First-principles data

tetragonal Zn2Pt9Hf (No. 123) was studied in DFT (r2SCAN), where its volume equals 15 Å³/atom.
Tl2MgHgCl6 (P21/c) was studied in r2SCAN+rVV10, where its volume equals 26 Å³/atom.